{"compound": "Cs5AsS4F2", "space_group": "No. 38", "method": "HSEsol", "total magnetic moment per atom [Bohr magnetons per atom]": 0.00}
{"compound": "La4Te3S3", "space_group": "Pmc21", "method": "r²SCAN+rVV10", "total magnetic moment per atom [Bohr magnetons per atom]": 0.00}
{"compound": "GeAs", "space_group": "No. 12", "method": "r²SCAN", "total magnetic moment per atom [Bohr magnetons per atom]": 0.00}
{"compound": "NiMgO3", "space_group": "No. 148", "method": "r²SCAN+rVV10", "total magnetic moment per atom [Bohr magnetons per atom]": 0.00}
{"compound": "NH4IO4", "space_group": "I41/a", "method": "HSE06+D3", "total magnetic moment per atom [Bohr magnetons per atom]": 0.00}
{"compound": "SnSr4NaSe2S2", "space_group": "No. 111", "method": "r²SCAN", "total magnetic moment per atom [Bohr magnetons per atom]": 0.00}
{"compound": "Co3Fe", "space_group": "No. 225", "method": "r²SCAN", "total magnetic moment per atom [Bohr magnetons per atom]": 2.14}
{"compound": "ZrHf3ScC2N3", "space_group": "No. 65", "method": "r²SCAN", "total magnetic moment per atom [Bohr magnetons per atom]": 0.00}
{"compound": "Sc2Ca2O5", "space_group": "No. 63", "method": "PBE0", "total magnetic moment per atom [Bohr magnetons per atom]": 0.00}
{"compound": "Ag2CsSe2", "space_group": "No. 139", "method": "r²SCAN", "total magnetic moment per atom [Bohr magnetons per atom]": 0.00}
{"compound": "CsRb(SH)(SeH)", "space_group": "P21", "method": "r²SCAN+rVV10", "total magnetic moment per atom [Bohr magnetons per atom]": 0.00}
{"compound": "Ti5N4", "space_group": "No. 15", "method": "r²SCAN", "total magnetic moment per atom [Bohr magnetons per atom]": 0.00}
{"compound": "zinc-blende FeC", "method": "r²SCAN+rVV10", "total magnetic moment per atom [Bohr magnetons per atom]": 0.00}
{"compound": "ZnSrO2", "space_group": "No. 62", "method": "HSE06", "total magnetic moment per atom [Bohr magnetons per atom]": 0.00}
{"compound": "Nb4Os4SnSb3", "space_group": "P-43m", "method": "r²SCAN", "total magnetic moment per atom [Bohr magnetons per atom]": 0.00}
{"compound": "ZrPbI6", "space_group": "No. 163", "method": "r²SCAN+rVV10", "total magnetic moment per atom [Bohr magnetons per atom]": 0.00}
{"compound": "Mg30BaB42", "space_group": "No. 143", "method": "r²SCAN", "total magnetic moment per atom [Bohr magnetons per atom]": 0.00}
{"compound": "NbLuO4", "space_group": "No. 141", "method": "r²SCAN", "total magnetic moment per atom [Bohr magnetons per atom]": 0.00}
{"compound": "VSbO5", "space_group": "P212121", "method": "r²SCAN+U", "total magnetic moment per atom [Bohr magnetons per atom]": 0.00}
{"compound": "Na5La5V6O26", "space_group": "Pm", "method": "r²SCAN+U", "total magnetic moment per atom [Bohr magnetons per atom]": 0.00}
{"compound": "CrGeTeO8", "space_group": "No. 20", "method": "r²SCAN+rVV10", "total magnetic moment per atom [Bohr magnetons per atom]": 0.00}
{"compound": "Li2ZnSi2Te2Se4", "space_group": "P1", "method": "r²SCAN", "total magnetic moment per atom [Bohr magnetons per atom]": 0.00}
{"compound": "W26C27", "space_group": "No. 38", "method": "r²SCAN", "total magnetic moment per atom [Bohr magnetons per atom]": 0.00}
{"compound": "V5TaBiGdO18", "space_group": "No. 1", "method": "r²SCAN", "remark": "the magnetic order is undecided", "total magnetic moment per atom [Bohr magnetons per atom]": 0.27}
{"compound": "AlLaBr6", "space_group": "No. 91", "method": "r²SCAN", "total magnetic moment per atom [Bohr magnetons per atom]": 0.00}
{"compound": "Tl2ReTc3O16", "space_group": "P1", "method": "r²SCAN+rVV10", "total magnetic moment per atom [Bohr magnetons per atom]": 0.00}
{"compound": "LaSiCN", "space_group": "I212121", "method": "HSE06", "total magnetic moment per atom [Bohr magnetons per atom]": 0.00}
{"compound": "Ni7Pt4Te", "space_group": "I4/mmm", "method": "r²SCAN", "remark": "the magnetic order is undecided", "total magnetic moment per atom [Bohr magnetons per atom]": 0.55}
{"compound": "HgY5LaN6", "space_group": "No. 129", "method": "r²SCAN", "total magnetic moment per atom [Bohr magnetons per atom]": 0.00}
{"compound": "Pb7InTe8", "space_group": "Fm-3m", "method": "r²SCAN+rVV10", "total magnetic moment per atom [Bohr magnetons per atom]": 0.00}
{"compound": "Ga7Pd3", "space_group": "No. 229", "method": "r²SCAN", "total magnetic moment per atom [Bohr magnetons per atom]": 0.00}
{"compound": "SnGeO3", "space_group": "No. 162", "method": "r²SCAN", "total magnetic moment per atom [Bohr magnetons per atom]": 0.00}